We ran scalar-relativistic ωB97M-V on an isolated pair of neutral Mg and Ar atoms (lowest electronic state found, relative to the separate atoms) (remark: not checked against measurements) and found that its energy relative to the separated atoms at R = 2.6 Å is 0.518 eV, its energy relative to the separated atoms at R = 2.8 Å is 0.316 eV, its energy relative to the separated atoms at R = 3 Å is 0.186 eV, its energy relative to the separated atoms at R = 3.25 Å is 0.088 eV, its energy relative to the separated atoms at R = 3.5 Å is 0.035 eV and its energy relative to the separated atoms at R = 3.75 Å is 0.008 eV.

We ran scalar-relativistic ωB97M-V on the isolated neutral La–Ir diatomic system (lowest potential curve found, separated-atom asymptote set to zero) (remark: not checked against measurements; lacks spin-orbit coupling, which matters here) and found that its energy relative to the separated atoms at R = 1.8 Å is -1.366 eV and its energy relative to the separated atoms at R = 2 Å is -5.229 eV.

When the isolated neutral H–Rb diatomic system (lowest potential curve found, separated-atom asymptote set to zero) is calculated with scalar-relativistic PBE0 (remark: not checked against measurements), the energy relative to the separated atoms at R = 0.6 Å is 62.91 eV, the energy relative to the separated atoms at R = 0.7 Å is 39.49 eV, the energy relative to the separated atoms at R = 0.8 Å is 25.61 eV, the energy relative to the separated atoms at R = 0.9 Å is 17.21 eV, the energy relative to the separated atoms at R = 1 Å is 12.00 eV and the energy relative to the separated atoms at R = 1.1 Å is 8.322 eV.

When the isolated neutral F–Sc diatomic system (lowest potential curve found, separated-atom asymptote set to zero) is calculated with scalar-relativistic ωB97M-V (remark: not checked against measurements), the energy relative to the separated atoms at R = 0.4 Å is 865.6 eV, the energy relative to the separated atoms at R = 0.45 Å is 642.4 eV, the energy relative to the separated atoms at R = 0.5 Å is 472.9 eV, the energy relative to the separated atoms at R = 0.6 Å is 254.1 eV, the energy relative to the separated atoms at R = 0.7 Å is 140.3 eV and the energy relative to the separated atoms at R = 0.8 Å is 80.68 eV.